At the HSE level, Al₃Ga₄NSb₆ (space group R3m) shows an energy of formation of -0.08 eV/atom.